Simulation summary

| formula | system | functional | remark | log10 of the upper limit to the rate constant in s⁻¹ at 300 °C in 100 Pa of N2 |
|---|---|---|---|---|
| gas-phase reaction Si(CH3)3(N(C(CH3)(NCH3))(CH3)) → Si(CH3)3(NC(CH3)(NCH3)) + CH3 | - | a collision-limit estimate on r2SCAN-D4//PBE0-D3(BJ) with Lindemann falloff | not checked against measurements; a species has a lower, rearranged form | -7.3 |
| the gas-phase reaction Al(C2H5)2(CH3) → Al(C2H5)(CH2)(CH3) + CH3 | - | a collision-limit estimate on ωB97M(2)//PBE0-D3(BJ) with Lindemann falloff | not checked against measurements | -12.6 |
| gas-phase reaction Ru(CO)4 → Ru(CO)3 + CO | - | a collision-limit estimate on r2SCAN-D4//PBE0-D3(BJ) with Lindemann falloff | not checked against measurements | 0.7 |
| the gas-phase reaction Ru(Me-amd)2(CO)2 → RuH(Me-amd)(CO)2 + CH3NC(CH3)NCH2 | Me-amd: N,N'-dimethylacetamidinate | transition-state theory on ωB97M(2)//PBE0-D3(BJ) with Lindemann falloff | the same calculation in ωB97M-V missed its lab check on main-group rates; the saddle lies below the separated products; a bond opens before this saddle, over an unknown barrier | 1.1 |
| the gas-phase reaction SiBr4 → SiBr3 + Br | - | a collision-limit estimate on r2SCAN-D4//PBE0-D3(BJ) with Lindemann falloff | not checked against measurements | -15.8 |
| gas-phase reaction cyclo[C(CH3)CH2CH2CH2CH] → cyclo[C(CH3)CHCH2CH2CH] + H | - | a collision-limit estimate on CCSD(T)//PBE0-D3(BJ) with Lindemann falloff | not checked against measurements | -15.4 |
| gas-phase reaction Al(acac)Cl2 → Al(CH3C(O)CHC(CH2)O)Cl2 + H | acac: acetylacetonate | a collision-limit estimate on CCSD(T)//PBE0-D3(BJ) with Lindemann falloff | not checked against measurements | -19.0 |
| gas-phase reaction SiCl(CH3)3 → SiCl(CH3)2 + CH3 | - | a collision-limit estimate on CCSD(T)//PBE0-D3(BJ) with Lindemann falloff | not checked against measurements | -16.2 |